{"compound": "CoAl", "space_group": "Pm-3m, #221", "system": "bound P–vacancy pair, with the vacancy on the Co site,, P coordinated by 8 Al and 6 Co, vacancy formation energy included, P from PH3 releasing H2, removed Co referenced to elemental Co", "method": "DFT-r2SCAN", "remark": "not checked against measurements; run without spin, though r2SCAN would give the crystal moments", "solution energy without ZPE correction [eV]": 2.73, "ZPE-corrected solution energy [eV]": 2.53}
{"compound": "Ni2Al3", "space_group": "P-3m1, #164", "system": "Fe incorporated on the Ni sublattice", "method": "DFT-r2SCAN", "remark": "not checked against measurements", "dissolution energy of Fe with elemental bulk Fe and Ni as reference states [eV]": 1.60}
{"compound": "Pd", "space_group": "Fm-3m", "system": "P trapped at a vacancy, P next to 8 Pd, including the vacancy's formation, P taken from PH3 with release of H2", "method": "RPBE on rescaled r2SCAN geometries", "remark": "not checked against measurements; run without spin, though r2SCAN would give the crystal moments", "solution energy without ZPE correction [eV]": -0.74, "energy of solution corrected for zero-point vibrations using r2SCAN frequencies [eV]": -0.94}
{"compound": "RuAl", "space_group": "Pm-3m, #221", "system": "Bi incorporated on the Al sublattice, rich limits from the elemental reference phases or the onset of spontaneous vacancy formation, neglecting secondary compound phases", "method": "DFT-r2SCAN", "remark": "not checked against measurements", "defect formation energy of dissolved Bi, Ru-rich chemical potentials, bulk Bi reference [eV]": 1.58, "defect formation energy of dissolved Bi, Al-rich chemical potentials, bulk Bi reference [eV]": 3.01}
{"compound": "an extra Nb atom in amorphous Ru50Ti50", "system": "relaxed from the largest voids, mean over sites", "method": "RPBE on r2SCAN geometries", "remark": "not checked against measurements; a learned potential made the glass", "insertion energy relative to bulk Nb [eV]": 0.24, "transition-state solution energy for the easiest hop, relative to bulk niobium [eV]": 1.46}
{"compound": "TiSi2", "space_group": "Cmcm, #63", "system": "C interstitial, energetically preferred site, surrounded by 3 Si and 2 Ti, C chemical potential from diamond", "method": "DFT-r2SCAN", "remark": "not checked against measurements", "solution energy without ZPE correction [eV]": 2.43}
{"compound": "TiC", "space_group": "Fm-3m, #225", "system": "Pd incorporated on the C sublattice", "method": "optB86b-vdW on r2SCAN geometries", "remark": "not checked against measurements", "heat of solution of palladium (references: bulk Pd, diamond-phase carbon) [eV]": 4.45}
{"compound": "RhSi", "space_group": "Pnma, #62", "system": "Be incorporated on the Si sublattice", "method": "RPBE on r2SCAN geometries", "remark": "not checked against measurements", "dissolution energy of Be with elemental bulk Be and Si as reference states [eV]": 1.04}
{"compound": "Ni2Si", "space_group": "Pnma, #62", "system": "bound Cl–vacancy pair, with the vacancy on the Ni site,, Cl at V_Ni, lowest-energy of the inequivalent Ni sites, CN = 8 Ni, one Si shifted from its own sublattice to an Ni site, E_f of V_Ni included, μ_Cl from Cl2 gas, μ_Ni from pure Ni", "method": "RPBE on rescaled r2SCAN geometries", "remark": "not checked against measurements", "solution energy without ZPE correction [eV]": 5.00, "energy of solution corrected for zero-point vibrations using r2SCAN frequencies [eV]": 5.02}
{"compound": "amorphous SnO2", "system": "one Kr atom, at one cell's lowest site, centred 2 Å from the nearest atom of the undisturbed glass, closest contact Kr to O 2.74 Å", "method": "r2SCAN on r2SCAN+rVV10 geometries", "remark": "not checked against measurements; a learned potential made the glass; bonds of the glass change", "energy of solution from the gas phase (negative if energetically favourable) [eV]": 2.74}
{"compound": "non-crystalline LaAlO3", "system": "one N2 molecule, lowest-energy site in one cell, centered 1.9 Å from the nearest atom of the pristine glass, shortest contact N–O 2.63 Å", "method": "r2SCAN on r2SCAN+rVV10 geometries", "remark": "not checked against measurements; a learned potential made the glass; bonds of the glass change", "energy of solution from the gas phase (negative if energetically favourable) [eV]": 0.93}
{"compound": "Mo3Al", "space_group": "Pm-3n, #223", "system": "Ge incorporated on the Mo sublattice", "method": "DFT-r2SCAN", "remark": "not checked against measurements", "dissolution energy of Ge with elemental bulk Ge and Mo as reference states [eV]": 1.68}
{"compound": "ZrB2", "space_group": "P6/mmm, #191", "system": "Li incorporated on the Zr sublattice, rich limits from the elemental reference phases or the onset of spontaneous vacancy formation, neglecting secondary compound phases", "method": "PBEsol on r2SCAN geometries", "remark": "not checked against measurements; may not be converged with the cell's size", "defect formation energy of dissolved Li, Zr-rich chemical potentials, bulk Li reference [eV]": 3.29, "defect formation energy of dissolved Li, B-rich chemical potentials, bulk Li reference [eV]": 0.05}
{"compound": "an extra Au atom in fluorosilicate glass (SiOF) with 7% F", "system": "charge +3, Fermi level at mid-gap, mean over cells' lowest sites", "method": "PBEsol on r2SCAN geometries", "remark": "not checked against measurements; the glass is a bond-switching model; charge or spin leaves the guest in some cells; an electronic state is unsure", "insertion energy relative to bulk Au [eV]": 11.69, "solution energy relative to a free Au atom [eV]": 7.96}
{"compound": "Pd2Si", "space_group": "P-62m, #189", "system": "Bi incorporated on the Si sublattice, lowest of the nonequivalent sites, elemental-reference or zero-vacancy-energy bounds for the rich limits, equilibrium with other compounds disregarded", "method": "optB86b-vdW on r2SCAN geometries", "remark": "not checked against measurements", "defect formation energy of dissolved Bi, Pd-rich chemical potentials, bulk Bi reference [eV]": -0.33, "defect formation energy of dissolved Bi, Si-rich chemical potentials, bulk Bi reference [eV]": 1.69}
{"compound": "NiAl", "space_group": "Pm-3m, #221", "system": "Bi incorporated on the Ni sublattice", "method": "optB86b-vdW on r2SCAN geometries", "remark": "not checked against measurements; may not be converged with the cell's size", "dissolution energy of Bi with elemental bulk Bi and Ni as reference states [eV]": 5.25}
{"compound": "IrSi", "space_group": "Pnma", "system": "I trapped at a vacancy of Si, I next to 6 Ir and 4 Si, including the vacancy's formation, I taken from HI with release of H2, removed Si referred to the pure element", "method": "DFT-r2SCAN", "remark": "not checked against measurements", "solution energy without ZPE correction [eV]": 4.19, "ZPE-corrected solution energy [eV]": 4.21}
{"compound": "amorphous MgAl2O4", "system": "one triplet O2 molecule, at one cell's lowest site, centred 1.63 Å from the nearest atom of the undisturbed glass, closest contact O to Mg 2.37 Å", "method": "r2SCAN+rVV10", "remark": "not checked against measurements; a learned potential made the glass; bonds of the glass change; the search can miss sites where the gas takes an electron or reacts", "energy of solution from the gas phase (negative if energetically favourable) [eV]": 0.63, "zero-point correction to the dissolution energy [eV]": 0.04}
{"compound": "NbN", "space_group": "P-6m2, #187", "system": "Sc incorporated on the Nb sublattice, rich limits from the elemental reference phases or the onset of spontaneous vacancy formation, neglecting secondary compound phases", "method": "PBEsol on r2SCAN geometries", "remark": "not checked against measurements", "defect formation energy of dissolved Sc, Nb-rich chemical potentials, bulk Sc reference [eV]": -0.19, "defect formation energy of dissolved Sc, N-rich chemical potentials, bulk Sc reference [eV]": -2.85}
{"compound": "ZrSi2", "space_group": "Cmcm, #63", "system": "Sc incorporated on the Si sublattice, lowest-energy inequivalent site", "method": "RPBE on r2SCAN geometries", "remark": "not checked against measurements", "dissolution energy of Sc with elemental bulk Sc and Si as reference states [eV]": 0.81}
{"compound": "Co", "space_group": "P63/mmc", "system": "C trapped at a vacancy, ferromagnetic, C next to 5 Co, including the vacancy's formation, C taken from diamond", "method": "r2SCAN on rescaled RPBE geometries", "remark": "not checked against measurements; this functional tends to overestimate metals' moments", "solution energy without ZPE correction [eV]": 2.66}
{"compound": "Ta4N3", "space_group": "I4/mmm, #139", "system": "Bi incorporated on the Ta sublattice, NaCl-type lattice with ordered vacancies, most favourable of the nonequivalent sites", "method": "optB86b-vdW on r2SCAN geometries", "remark": "not checked against measurements", "dissolution energy of Bi with elemental bulk Bi and Ta as reference states [eV]": 5.61}
{"compound": "TaC", "space_group": "Fm-3m", "system": "Ga on C's site", "method": "optB86b-vdW on r2SCAN geometries", "remark": "not checked against measurements", "heat of solution of gallium (references: bulk Ga, diamond-phase carbon) [eV]": 4.43}
{"compound": "Mo3Si", "space_group": "Pm-3n, #223", "system": "Ta incorporated on the Mo sublattice, rich limits from the elemental reference phases or the onset of spontaneous vacancy formation, neglecting secondary compound phases", "method": "DFT-r2SCAN", "remark": "not checked against measurements", "defect formation energy of dissolved Ta, Mo-rich chemical potentials, bulk Ta reference [eV]": -0.26, "defect formation energy of dissolved Ta, Si-rich chemical potentials, bulk Ta reference [eV]": -0.70}
{"compound": "TaB2", "space_group": "P6/mmm", "system": "F trapped at a vacancy of B, F next to 1 B, including the vacancy's formation, F taken from HF with release of H2, removed B referred to the pure element", "method": "PBEsol on rescaled r2SCAN geometries", "remark": "not checked against measurements; the real crystal is probably full of vacancies, unlike this ideal one", "solution energy without ZPE correction [eV]": 4.08, "energy of solution corrected for zero-point vibrations using r2SCAN frequencies [eV]": 4.04}
{"compound": "TaN", "space_group": "P-6m2, #187", "system": "Rh interstitial", "method": "PBEsol on r2SCAN geometries", "remark": "not checked against measurements", "heat of solution of Rh from bulk rhodium [eV]": 10.95}
{"compound": "Ti2AlN", "space_group": "P6_3/mmc, #194", "system": "Re interstitial", "method": "PBEsol on r2SCAN geometries", "remark": "not checked against measurements", "heat of solution of Re from bulk rhenium [eV]": 2.92}
{"compound": "an extra Au atom in amorphous Ru46W28N26", "system": "relaxed from the largest voids, mean over sites", "method": "PBEsol on r2SCAN geometries", "remark": "not checked against measurements; a learned potential made the glass; the glass settled further at some sites", "insertion energy relative to bulk Au [eV]": 0.95}
{"compound": "an extra Co atom in amorphous As2Se3", "system": "charge -1, Fermi level at mid-gap, mean over cells' lowest sites", "method": "r2SCAN+rVV10 on r2SCAN geometries", "remark": "not checked against measurements; a learned potential made the glass; the guest binds to a flaw of the glass in some cells", "insertion energy relative to bulk Co [eV]": -0.20, "solution energy relative to a free Co atom [eV]": -5.09}
{"compound": "WC", "space_group": "P-6m2", "system": "Fe on C's site", "method": "DFT-r2SCAN", "remark": "not checked against measurements", "heat of solution of iron (references: bulk Fe, diamond-phase carbon) [eV]": 6.80}
{"compound": "Ni atom inserted into amorphous La2Hf2O7", "system": "charge state q = 0, lowest-energy site per supercell, averaged over supercells", "method": "HSE06 on r2SCAN geometries", "remark": "not checked against measurements; a learned potential made the glass", "solution energy relative to a free Ni atom [eV]": -1.91}
{"compound": "Ni atom inserted into amorphous ZnSnO3", "system": "charge state +2, EF at midgap, averaged over the lowest-energy site of each cell", "method": "r2SCAN+rVV10 on r2SCAN geometries", "remark": "not checked against measurements; a learned potential made the glass", "insertion energy relative to bulk Ni [eV]": -1.53, "solution energy relative to a free Ni atom [eV]": -6.38}